{"compound": "TmAgSe2", "space_group": "P2_12_12_1, no. 19", "method": "r2SCAN meta-GGA", "remark": "4f levels left out", "theoretical band gap [eV]": 1.61}
{"compound": "Ta5Ga2As", "space_group": "I4/mcm", "method": "r²SCAN+rVV10, from the Fermi surface", "average plasma frequency [eV]": 2.65}
{"compound": "Ti2NbZn(100) surface", "space_group": "Fm-3m, no. 225", "method": "r²SCAN+rVV10", "surface energy γ [J/m2]": 2.28}
{"compound": "Tm3Sc2Al3O12", "space_group": "Ia-3d, no. 230", "method": "r2SCAN meta-GGA", "ΔH_f [eV per atom]": -3.74}